| formula | symmetry | system | theory | remark | result |
|---|---|---|---|---|---|
| Ge2Si | Cm | neutral Ge vacancy (next to 1 Ge and 3 Si), 30-atom cell | r²SCAN | doubtful | total magnetic moment per cell 0.497 μB; maximum local spin moment 0.102 μB |
| In2GaAlO6 | R3 | Hg substituting for Ga, 1 in 4 | PBE+D3(BJ) | - | total magnetic moment per cell 1 μB; maximum local spin moment 0.120 μB |
| W₄S₃Se₅ | P3m1 | Ta_W (site 4 of 4), 1 in 12 | PBEsol | doubtful | total magnetic moment per cell 0.000 μB; maximum local spin moment 0.000 μB |
| MgZnW₂O₈ | P2 | vanadium on the tungsten site (site 1 of 2), 1 in 8 | optB88-vdW | - | total magnetic moment per cell 0.999 μB; maximum local spin moment 0.175 μB |
| GeSi₅N₈ | I4̄ | neutral V_Si (site 2 of 2), 28-atom cell | PBEsol+D3 | - | total magnetic moment per cell 4 μB; maximum local spin moment 0.524 μB |
| Mg2ZrO4 | I-42d | N substituting for O, 12.5% N | PBEsol | - | total magnetic moment per cell 1 μB; maximum local spin moment 0.594 μB |
| SnSi₂O₆ | C2 | In_Sn, 1 in 4 | PBEsol | - | total magnetic moment per cell 1 μB; maximum local spin moment 0.113 μB |
| Mg₂ZnO₃ | P3̄m1 | N_O (next to 3 Mg and 3 Zn), 1 in 12 | PBEsol+D3(BJ) | - | total magnetic moment per cell 1 μB; maximum local spin moment 0.382 μB |
| CdCr2Se4 | I41/amd | Pb substituting for Cr, 1 in 8 | PBEsol | - | total magnetic moment per cell 20 μB; maximum local spin moment 2.973 μB |
| ZnCdAl₄O₈ | F4̄3m | neutral Cd_Al, 28-atom cell | PBE+D3(BJ) | doubtful | total magnetic moment per cell 1 μB |
| MgSiAs₂O₈ | Amm2 | neutral Hᵢ, 24-atom cell | r²SCAN | - | total magnetic moment per cell 1 μB; maximum local spin moment 0.225 μB |
| InGaN2 | R3m | S substituting for N (next to 1 Ga and 3 In), 25% S | RPBE | doubtful: the moment doesn't fit the electron count, so bands are partly filled on this k-mesh | total magnetic moment per cell 0.635 μB; maximum local spin moment 0.227 μB |
| HfPtS₂Se₂ | Pm | Br_Se (next to 2 Hf and 1 Pt), 1 in 8 | PBE+D3(BJ) | doubtful | total magnetic moment per cell 0.333 μB; maximum local spin moment 0.117 μB |
| Al₂GeSiO₇ | Cm | F_O (site 5 of 5), 7.14% F | r²SCAN | - | total magnetic moment per cell 1 μB |
| AgBiPCl | - | S_P in a sheet, under +1% of biaxial strain in its plane, 25% S | BLYP | doubtful: the moment doesn't fit the electron count, so bands are partly filled on this k-mesh | total magnetic moment per cell 0.696 μB; maximum local spin moment 0.145 μB |
| CdZn₃O₄ | R3m | N_O (site 4 of 4), 6.25% N | PBE | doubtful | total magnetic moment per cell 0.328 μB; maximum local spin moment 0.103 μB |
| NiO | R3̄m | Sb_Ni, 1 in 14 | r²SCAN | doubtful: the moment doesn't fit the electron count, so bands are partly filled on this k-mesh | total magnetic moment per cell 2.078 μB; maximum local spin moment 1.565 μB |
| Sc2InGaO6 | R3 | neutral Sc vacancy (site 1 of 2), 40-atom cell | PBEsol | - | total magnetic moment per cell 3 μB; maximum local spin moment 0.370 μB |
| HgZn₃S₄ | P4̄m2 | Bi_S (next to 4 Zn), under +1.2% of biaxial strain in the (001) plane (on the ordered crystal's own axes), 1 in 16 | PBE+D4 | doubtful | total magnetic moment per cell 0.333 μB; maximum local spin moment 0.102 μB |
| vacancy-ordered double perovskite Cs2MoCl6 | Fm-3m | neutral Cs interstitial, 36-atom cell | PBEsol | - | total magnetic moment per cell 9 μB; maximum local spin moment 1.896 μB |
| willemite-II Si3N4 | I-43d | neutral Si vacancy, 28-atom cell | TPSS | - | total magnetic moment per cell 4 μB; maximum local spin moment 0.463 μB |
| Sn3N4 | P31c | neutral Sn vacancy (site 2 of 2), 28-atom cell | PBEsol | - | total magnetic moment per cell 4 μB; maximum local spin moment 0.911 μB |
| Sr2HfTiO6 | I4/m | P substituting for O (4-fold site), 1 in 24 | optB88-vdW+U | - | total magnetic moment per cell 1.001 μB; maximum local spin moment 0.319 μB |
| InGaAl2N4 | Pm | neutral Ga vacancy, 32-atom cell | PBE | - | total magnetic moment per cell 3 μB; maximum local spin moment 0.449 μB |
| half-Heusler HfCoBi | F4̄3m | Fe_Co, 1 in 8 | BLYP | - | total magnetic moment per cell 1 μB; maximum local spin moment 1.033 μB |
| LiCaSb | P4/nmm | neutral Caᵢ, under +1% of biaxial strain in the (001) plane (on the ordered crystal's own axes), 24-atom cell | PBEsol | doubtful: the moment doesn't fit the electron count, so bands are partly filled on this k-mesh | total magnetic moment per cell 1.333 μB; maximum local spin moment 0.078 μB |
| R-phase BiFeO₃ | - | P_O, 1 in 18 | PBE | - | total magnetic moment per cell 1 μB; maximum local spin moment 3.483 μB |
| LaYTa₂O₈ | P2 | Zr_Ta (site 1 of 2), 1 in 4 | PBE | - | total magnetic moment per cell 0.946 μB; maximum local spin moment 0.162 μB |
| CsRbO6Cl2 | R3m | Te substituting for Cl (site 2 of 2), 1 in 6 | LDA | - | total magnetic moment per cell 1.001 μB; maximum local spin moment 0.193 μB |
| GeSiN₂O | Cm | neutral V_N (next to 2 Ge and 1 Si), 30-atom cell | PBEsol | - | total magnetic moment per cell 0.999 μB; maximum local spin moment 0.185 μB |
| NbVO₅ | Pnma | Sn_V, 1 in 4 | r²SCAN | doubtful | total magnetic moment per cell 0.037 μB; maximum local spin moment 0.073 μB |
| layered perovskite Sr₂TiO₄ | - | Bi_Ti, 1 in 5 | PBE | - | total magnetic moment per cell 1 μB; maximum local spin moment 0.367 μB |